Computed values

compound  functional  remark  result
AcH2(110) deposited on GaAs(110)  r2SCAN+rVV10 with HSE06 band edges  this method failed a lab check: a barrier's change between two metals on one substrate  electron barrier 0.788 eV; hole barrier 0.518 eV
I4/mmm ZrH2(101) on I-42d AgAlTe2(103), fit 4  r2SCAN+rVV10 with HSE06 band edges  this method failed a lab check: a barrier's change between two metals on one substrate  electron barrier 0.960 eV; hole barrier 1.00 eV
NiO(100) on a CuFeO2(01-12) substrate  r2SCAN+rVV10  -  work of separation 1.86 J/m²; shortest distance across 1.94 Å; interface dipole -0.759 eV
4H SiC(11-20) on R-3c Ga2O3(01-12)  r2SCAN+rVV10 with HSE06 band edges  -  valence offset (film less substrate) 2.43 eV; conduction offset (film less substrate) 0.937 eV